First-principles data

formula  symmetry  system  method  isomer shift against Ir metal (Ir) [mm/s]
IrAgBi6  C2/m  Ir-193 Mossbauer data  r2SCAN+rVV10  -0.55